DFT results

| Compound | Case | Functional | Remark | Thermodynamic transition level ε(+1/-1) relative to the 4H-SiC valence band maximum [eV] | +1/-1 transition level below the CBM of 4H-SiC [eV] | +1/-1 trap level above the valence band edge of amorphous SiO$_{2}$ [eV] | Separation between the amorphous SiO$_{2}$ conduction-band edge and the +1/-1 trap level, E$_{C}$ − E$_{t}$ [eV] |
|---|---|---|---|---|---|---|---|
| interstitial H near the interface of nitrided SiO$_{2}$ on 4H-SiC(11$\bar{2}$0) | z = 4.9 Å into a-SiO$_{2}$ (z = 0 at interface 2), nearest bonded atoms 1 O at q = +1 and 1 Si at q = -1 | HSE | one site in one model; its depth differs with its charge; this method missed its lab check | 2.17 | 0.96 | 4.74 | 2.73 |